Computed values

PET-OMat-S (machine-learned potential) run on intermetallic Mg4PtCu (space group I422, tetragonal), (100) slab, 12.8 Å thin film finished: surface energy σ = 1.07 J/m²
LDA run on magnesium zinc selenide MgZn4Se5 (space group I-4, tetragonal), (100) slab, 18.0 Å thin film (remark: doubtful: it includes the strain energy of another functional's geometry) finished: surface energy σ = 0.89 J/m²
PBEsol run on La2AsSe (space group R-3m), neutral O interstitial, 28-atom cell, from the pure elements finished: defect formation enthalpy ΔH_f = -3.83 eV
HSE06 run on copper gallium iron sulfide Cu4GaFe3S8 (space group C2, monoclinic) (remark: not the ground state) finished: net spin moment = 0.94 μB per atom
optPBE-vdW run on Ni5GeS2 (space group I4/mmm, tetragonal), Br(S) center, substitution level 1/8 (remark: doubtful: it includes the strain energy of another functional's geometry) finished: substitutional energy = 0.48 eV
r2SCAN run on intermetallic ZrIr2In (space group I4/mmm, tetragonal) finished: DOS within ~0.2 eV of E_F = 0.234 states/eV per atom, average v_F = 8.580 10⁵ m/s
HSE06 run on strontium lead selenide Sr4PbSe5 (space group I4/m, tetragonal), (100) slab, 4.9 Å thin film finished: ⟨d_NN⟩ = 2.975 Å, vertical distance between the film's topmost and bottommost nuclei = 4.665 Å, minimum atomic pair distance r_min = 2.926 Å
HSE06 run on rubidium lithium lutetium chloride Rb2LiLuCl6 (space group Fm-3m, cubic), Se(Cl) center, 16.7% Se doping (remark: doubtful: the step to a band edge, which was taken from another method's bands, may not hold here) finished: theoretical widest band gap in the vicinity of the Fermi level = 3.489 eV
r2SCAN run on intermetallic AgSn5 (space group Fmmm, orthorhombic), Cu(Ag) center, substitution level 1/4 finished: DOS within ~0.4 eV of E_F = 0.417 states/eV per atom
PBEsol run on A15 Mo3Pt (space group Pm-3n, cubic) finished: DOS within ~0.4 eV of E_F = 1.004 states/eV per atom
HISS run on intermetallic NiAuAgIn2 (space group P3m1, trigonal), (11-20) slab, 6.6 Å thin film finished: work function Φ = 4.45 eV
r2SCAN run on Zr4Sb2AsP (space group P-3m1, trigonal), (11-20) slab, 5.7 Å thin film finished: DOS within ~0.2 eV of E_F = 0.334 states/eV per atom